{"compound": "tetragonal AgZn2GaSe4", "space_group": "I-42m, No. 121", "method": "r²SCAN", "heat capacity per unit mass at constant volume and 298 K [kJ/(kg K)]": 0.304}
{"compound": "Sb3AsS6", "space_group": "Pmc21", "method": "r²SCAN+rVV10 and r²SCAN", "ν of the strongest IR band [cm⁻¹]": 100, "infrared intensity IIR of the strongest IR-active phonon [km/mol]": 3057, "IR intensity summed over all modes [km/mol]": 7768, "maximum polar LO phonon wavenumber [cm⁻¹]": 371}
{"compound": "trigonal Mg2Al2Se5", "space_group": "P-3m1, No. 164", "system": "holes", "method": "r²SCAN + spin-orbit coupling", "thermopower at 600 K for a doping level of 1e+18 cm⁻³ [μV/K]": 580, "thermopower at 600 K for a doping level of 1e+19 cm⁻³ [μV/K]": 384, "thermopower at 600 K for a doping level of 1e+20 cm⁻³ [μV/K]": 207, "thermopower at 600 K for a doping level of 1e+21 cm⁻³ [μV/K]": 107}
{"compound": "8H-SiC", "method": "r²SCAN", "maximum longitudinal piezoelectric stress coefficient [C m⁻²]": 0.03, "highest longitudinal piezoelectric charge constant d [pC/N]": 0.1, "maximum shear piezoelectric charge constant [pC/N]": 0.2, "abs(dh) [pC/N]": 0.0, "largest longitudinal piezoelectric voltage constant [mV m/N]": 0.9, "maximum k_t² [%]": 0.0}
{"compound": "monoclinic KLa2NbO6", "space_group": "C2/m, No. 12", "method": "r²SCAN", "hull distance [meV atom⁻¹]": 0.0, "energy of cohesion [eV/atom]": 6.51, "ρ_calc [g cm⁻³]": 5.32}
{"compound": "AgInSeS", "space_group": "Cc", "system": "at 300 K", "method": "r²SCAN+rVV10", "lattice component of thermal conductivity (κl) [W m-1 K-1]": 0.48, "isotope-pure lattice thermal conductivity (LTC) [W m-1 K-1]": 0.49, "lattice thermal conductivity of a polycrystal with 100 nm grains [W m-1 K-1]": 0.44, "lattice thermal diffusivity [mm²/s]": 0.32, "CV/V [MJ/(m³ K)]": 1.52, "Cv-weighted anharmonic phonon linewidth as % of frequency": 5.7}
{"compound": "orthorhombic Tl2P2S6", "space_group": "Immm, No. 71", "system": "holes", "method": "HSE06 + spin-orbit coupling", "thermopower at 600 K for a doping level of 1e+18 cm⁻³ [μV/K]": 752, "thermopower at 600 K for a doping level of 1e+19 cm⁻³ [μV/K]": 554, "thermopower at 600 K for a doping level of 1e+20 cm⁻³ [μV/K]": 355, "thermopower at 600 K for a doping level of 1e+21 cm⁻³ [μV/K]": 154}
{"compound": "DyMgIn", "space_group": "P-62m", "method": "HSE", "intrinsic carrier density at 300 K [cm⁻³]": 3.4e+20, "intrinsic carrier density at 600 K [cm⁻³]": 3.6e+20, "intrinsic carrier density at 900 K [cm⁻³]": 4.2e+20}
{"compound": "rhombohedral ordered Sr0.5Ca0.5S", "space_group": "R-3m, No. 166", "system": "holes", "method": "r²SCAN + spin-orbit coupling", "peak thermoelectric power factor per relaxation time at 300 K for a thermopower magnitude of 100 μV/K or more [×10¹⁰ W/(m K² s)]": 9.5}
{"compound": "K2H7P3O9", "space_group": "P-1", "system": "electrons", "method": "HSE06 + spin-orbit coupling", "thermopower at 300 K for a doping level of 1e+18 cm⁻³ [μV/K]": -675, "thermopower at 300 K for a doping level of 1e+19 cm⁻³ [μV/K]": -476, "thermopower at 300 K for a doping level of 1e+20 cm⁻³ [μV/K]": -279, "thermopower at 300 K for a doping level of 1e+21 cm⁻³ [μV/K]": -79}
{"compound": "rhombohedral CsTbS2", "space_group": "R-3m, No. 166", "system": "mobile electrons", "method": "HSE", "thermopower at 300 K for a doping level of 1e+18 cm⁻³ [μV/K]": -510, "thermopower at 300 K for a doping level of 1e+19 cm⁻³ [μV/K]": -314, "thermopower at 300 K for a doping level of 1e+20 cm⁻³ [μV/K]": -136, "thermopower at 300 K for a doping level of 1e+21 cm⁻³ [μV/K]": -35}
{"compound": "tetragonal KSb4F13", "space_group": "I-4, No. 82", "method": "r²SCAN", "ω_max [cm⁻¹]": 583, "highest LO phonon frequency at Γ [cm⁻¹]": 583, "average phonon frequency [cm⁻¹]": 233, "first-moment Debye temperature [K]": 447, "width of the widest forbidden frequency range between phonon bands [cm⁻¹]": 139, "ZPVE [meV atom⁻¹]": 43.3}
{"compound": "monoclinic Ag3SnP7", "space_group": "P2_1/m, No. 11", "system": "mobile electrons", "method": "r²SCAN + spin-orbit coupling", "remark": "The undoped crystal's own electrons and holes change the coefficient by 10 μV/K or more up to 10¹⁹ per cm³ at 900 K, and the second set's often at heavier doping and lower temperature too. Those values hang on the gap, and on giving electrons and holes the same relaxation time. r2SCAN usually makes a gap too narrow. HSE06 gives these bands a gap of 1.09 eV", "thermopower at 300 K for a doping level of 1e+18 cm⁻³ [μV/K]": -466, "thermopower at 300 K for a doping level of 1e+19 cm⁻³ [μV/K]": -273, "thermopower at 300 K for a doping level of 1e+20 cm⁻³ [μV/K]": -112, "thermopower at 300 K for a doping level of 1e+21 cm⁻³ [μV/K]": -31}
{"compound": "orthorhombic Ba2CdTe3", "space_group": "Pnma, No. 62", "method": "r²SCAN and r²SCAN+rVV10", "maximum polar LO phonon wavenumber [cm⁻¹]": 162}
{"compound": "rhombohedral MgHf(SO4)3", "space_group": "R3c, No. 161", "method": "r²SCAN", "remark": "has imaginary modes", "electronic contribution to the dielectric constant": 2.48, "refr. index": 1.57, "birefringence Δn": 0.017, "sub-gap reflectivity R": 0.050, "electronic polarizability [Å³ per formula unit]": 19.4, "maximum polar LO phonon wavenumber [cm⁻¹]": 1344}
{"compound": "monoclinic YCrOTe2", "space_group": "C2/m, No. 12", "system": "absolute temperature 300 K", "method": "r²SCAN", "median heat-carrier MFP [nm]": 19, "v_median of heat-carrying phonons [km/s]": 2.0, "median phonon scattering time for heat-carrying modes [ps]": 10}
{"compound": "tetragonal Ag5AuF8", "space_group": "I-4, No. 82", "method": "r²SCAN", "remark": "without LO-TO splitting", "highest Γ-point phonon frequency [cm⁻¹]": 529}
{"compound": "Cu6SnWS8", "space_group": "F-43m", "method": "HSE06 + spin-orbit coupling", "undoped electrical conductivity over relaxation time at 900 K [×10¹⁸ per Ω m s]": 0.00035}
{"compound": "full-Heusler LuPd2Sn", "method": "r²SCAN", "one-dimensional r.m.s. amplitude of vibration of lutetium atoms at 298 K [Å]": 0.095, "one-dimensional r.m.s. amplitude of vibration of palladium atoms at 298 K [Å]": 0.133, "one-dimensional r.m.s. amplitude of vibration of tin atoms at 298 K [Å]": 0.090}
{"compound": "Ba2MnHfSe5", "space_group": "Cmc21", "method": "r²SCAN+rVV10", "one-dimensional r.m.s. amplitude of vibration of barium atoms at 0 K [Å]": 0.041, "one-dimensional r.m.s. amplitude of vibration of manganese atoms at 0 K [Å]": 0.051, "one-dimensional r.m.s. amplitude of vibration of hafnium atoms at 0 K [Å]": 0.036, "one-dimensional r.m.s. amplitude of vibration of selenium atoms at 0 K [Å]": 0.044}
{"compound": "hexagonal LaGa2", "space_group": "P6/mmm, No. 191", "method": "r²SCAN", "phonon free energy at 50 K [meV atom⁻¹]": 23, "phonon free energy at 100 K [meV atom⁻¹]": 17, "phonon free energy at 200 K [meV atom⁻¹]": -8, "phonon free energy at 298 K [meV atom⁻¹]": -44, "phonon free energy at 600 K [meV atom⁻¹]": -199, "phonon free energy at 1000 K [meV atom⁻¹]": -465}
{"compound": "K4SnSb2F14", "space_group": "P-1", "method": "r²SCAN", "Fröhlich polaron constant α of conduction electrons": 8.88, "dimensionless Fröhlich hole–phonon coupling constant": 22.3, "mean energy of the longitudinal polar phonons [meV]": 35}
{"compound": "rhombohedral Mn3B7O13F", "space_group": "R3c, No. 161", "method": "r²SCAN+U and HSE06", "remark": "signs depend on the cell's orientation", "piezoelectric coefficient e15 [C m⁻²]": -0.12, "piezoelectric coefficient e22 [C m⁻²]": 0.20, "piezoelectric coefficient e31 [C m⁻²]": 0.06, "piezoelectric coefficient e33 [C m⁻²]": 0.50}
{"compound": "tetragonal La2Ni2In", "space_group": "P4/mbm, No. 127", "method": "r²SCAN", "La-projected ⟨ωph⟩ [cm⁻¹]": 91, "Ni-projected ⟨ωph⟩ [cm⁻¹]": 92, "In-projected ⟨ωph⟩ [cm⁻¹]": 89}